[BEEF-vdW] Fe2Co2Ni5 (C2/m, no. 12): net magnetic moment μ = 1.29 μ_B/atom
[HSE12] Cr3NiN (P-4m2), on the lattice of Cr3PtN: net magnetic moment μ = 0.14 μ_B/atom
[optB86b-vdW] Sr2Mn4Si3Ge (Amm2), at 8 GPa: net magnetic moment μ = 0.71 μ_B/atom
[DFT-r2SCAN] Pt2Ni (Immm, no. 71), spins alternating (110) planes: net magnetic moment μ = 0.00 μ_B/atom